First-principles data

Formula & Symmetry & System & measured & Theory & Remark & Result \\
\hline
Cu$_{2}$HfNbSi$_{4}$ & No. 99 & lattice fixed to that of TiNbCu$_{2}$Si$_{4}$ & - & r²SCAN & - & basal-plane resistivity due to electron-phonon scattering at 300 K 13.79 uOhm cm; e-ph resistivity at 300 K (I ∥ c) 60.45 uOhm cm; λ$_{ep}$ 0.184; electron mean free path (EMFP) at 300 K 18.44 nm \\
ordered CsPbI$_{1.5}$ClBr$_{0.5}$ & No. 38 & - & - & r2SCAN+SOC & doubtful: the cell and its end members may not have kept one structure & mixing energy relative to Cs$_{2}$Pb$_{2}$Cl$_{5}$Br and Cs$_{2}$Pb$_{2}$I$_{5}$Br in the Amm2 structure 7.785 meV per atom \\
AsCdPd$_{5}$ & No. 123 & - & - & rVV10 & - & average volume per atom 17.1 Å^3/atom \\
ordered Cd$_{0.25}$Zn$_{0.75}$Se$_{0.75}$Te$_{0.25}$ & No. 25 & uniaxial strain ε = +1.2% along [010] & - & HSE & - & average volume per atom 26.1 Å^3/atom \\
AgW$_{7}$ & No. 12 & - & - & HSE & - & average volume per atom 16.0 Å^3/atom \\
SbTeZn & No. 31 & - & - & r2SCAN+SOC & - & average volume per atom 26.8 Å^3/atom \\
21R-SiC & R3m & - & band gap = 2.86 eV (21R, 4.2 K, indirect, exciton gap (exciton binding energy not added)) & r2SCAN+rVV10 & - & calculated bandgap 2.18 eV \\
ScKTe2 & P-3m1 & - & - & r²SCAN & - & lowest zone-center optical phonon frequency (negative if imaginary) 89.40 cm^-1; lattice thermal conductivity at 300 K, averaged over x, y and z 3.432 W/m-K; κ$_{ph}$(300 K) perpendicular to the c axis 4.008 W/m-K; κ$_{L}$ along the c axis at 300 K 2.280 W/m-K; direction-averaged lattice contribution to the thermal conductivity at 300 K with every element isotopically pure 3.508 W/m-K \\
CaPdSiN & P4/nmm & - & - & GGA-PBEsol & without LO-TO splitting & highest optical phonon frequency at Γ 979 cm^-1 \\
MoSi & No. 198 & lattice fixed to that of VSi & - & MGGAC & - & calculated bandgap 0.00 eV \\
Al$_{2}$Co$_{3}$V & No. 123 & uniaxial strain ε = -2.4% along [001] & - & HSE & - & calculated bandgap 0.00 eV \\
Ba$_{2}$CaS$_{3}$ & No. 164 & - & - & WC & - & calculated E$_{g}$ (direct) 2.458 eV \\
CuTa$_{2}$ & No. 11 & - & - & HISS & - & calculated bandgap 0.00 eV \\
NbSi$_{2}$Ti$_{2}$ & No. 127 & uniaxial strain ε = -3% along [110] & - & PET-OMat-S (machine-learned potential) & - & elastic strain energy 11.95 meV per atom; uniaxial stress σ (positive in tension) -7.973 GPa \\
HgMnSeTe & P3m1 & - & - & PET-OMat-S (machine-learned potential) & not the ground state; without LO-TO splitting & highest optical phonon frequency at Γ 219 cm^-1 \\
half-Heusler GePtTi & - & uniaxial strain ε = -1% along [111] & - & r²SCAN & - & average volume per atom 17.5 Å^3/atom \\
ZrLiSi & P-6m2 & - & - & r²SCAN & - & ρλ figure of merit for basal-plane transport 28.88 10⁻¹⁶ Ω m²; c-axis resistivity scaling figure of merit (ρ$_{0λ}$) 9.704 10⁻¹⁶ Ω m² \\
SSe$_{5}$Zr$_{3}$ & No. 156 & - & - & PET-OMat-S+D3(BJ) (machine-learned potential) & without LO-TO splitting & highest optical phonon frequency at Γ 317 cm^-1 \\
Al$_{3}$CoNiTi & No. 139 & - & - & MACE-MPA-0 (machine-learned potential) & - & enthalpy of formation -0.55 eV atom⁻¹ \\
In$_{3}$La$_{2}$ScTe$_{6}$ & No. 8 & - & - & PET-OMat-S (machine-learned potential) & - & polycrystalline shear wave velocity 1.528 km s⁻¹; θ$_{D}$ from the mean sound velocity 153.5 K \\
Zn3Ge & Pm-3m & - & - & r2SCAN+D3(BJ)+SOC & - & average volume per atom 15.2 Å^3/atom \\
CaLi$_{2}$Se$_{4}$Si & No. 82 & - & - & PET-MAD-S 1.6 (machine-learned potential) & without LO-TO splitting & highest optical phonon frequency at Γ 410 cm^-1 \\
Hf2MnVPt4 & Cmmm & - & - & DFT-LDA & - & N(E) within ~0.2 eV of E$_{F}$ 0.942 states/eV per atom; spin polarisation near the Fermi level -9.41 %; largest single-site spin moment (m$_{max}$) 3.286 μB \\
Co$_{3}$Fe$_{8}$Ni & No. 12 & - & - & GGA-PBEsol & - & bulk modulus B$_{0}$ 213 GPa \\